C<sub>4</sub>NZr<sub>5</sub> (space group Immm), (001) face, thickness t = 16.4 Å / r2SCAN / density of states N(E) averaged over approximately E<sub>F</sub> ± 0.2 eV: 0.260 states/eV per atom
Pt2Se3Te (space group P2/m), sheet, 2 layers / LDA / density of states N(E) averaged over approximately E<sub>F</sub> ± 0.2 eV: 0.247 states/eV per atom
MgZn<sub>2</sub> (space group C2/c), (001) face, thickness t = 12.1 Å / r2SCAN / density of states N(E) averaged over approximately E<sub>F</sub> ± 0.2 eV: 0.254 states/eV per atom
AsTiV (space group P4/nmm), (100) face, thickness t = 8.9 Å / HSE06 / density of states N(E) averaged over approximately E<sub>F</sub> ± 0.2 eV: 0.408 states/eV per atom
CoHfSi (space group Pnma), (001) face, thickness t = 14.0 Å / LDA / density of states N(E) averaged over approximately E<sub>F</sub> ± 0.2 eV: 0.839 states/eV per atom
BIr<sub>6</sub>Zr<sub>2</sub> (space group Fm-3m), (111) face, thickness t = 18.6 Å / PBEsol / density of states N(E) averaged over approximately E<sub>F</sub> ± 0.2 eV: 0.414 states/eV per atom
PtSn<sub>6</sub>Sr<sub>2</sub> (space group P-3m1), (0001) face, thickness t = 18.0 Å / r2SCAN (remark: doubtful: the cells may differ in a second way, such as a distortion that only some of them made, so their differences needn't come from the stated change) / density of states N(E) averaged over approximately E<sub>F</sub> ± 0.2 eV: 0.572 states/eV per atom
CoNi<sub>2</sub>Pd (space group I-4m2), (100) face, thickness t = 3.6 Å / r2SCAN / density of states N(E) averaged over approximately E<sub>F</sub> ± 0.2 eV: 1.176 states/eV per atom / spin polarization around the Fermi energy: -71.62 % / largest on-site spin moment: 2.140 Bohr magnetons
CoIr (space group P-6m2), (11-20) face, thickness t = 5.3 Å / r2SCAN / density of states N(E) averaged over approximately E<sub>F</sub> ± 0.2 eV: 1.072 states/eV per atom / spin polarization around the Fermi energy: -28.80 % / largest on-site spin moment: 2.195 Bohr magnetons
RuB (ruthenium monoboride) (space group P6<sub>3</sub>/mmc), (10-10) face, thickness t = 4.9 Å / HSE12s / density of states N(E) averaged over approximately E<sub>F</sub> ± 0.2 eV: 0.428 states/eV per atom
AuMgPdZn (space group F-43m), (110) face, thickness t = 6.6 Å / r²SCAN+SOC / density of states N(E) averaged over approximately E<sub>F</sub> ± 0.2 eV: 0.373 states/eV per atom
AlGeSc, (100) film, ca. 8 Å thick, in the ordered crystal's own setting, outermost Al sites occupied by In / PBEsol / density of states N(E) averaged over approximately E<sub>F</sub> ± 0.2 eV: 0.494 states/eV per atom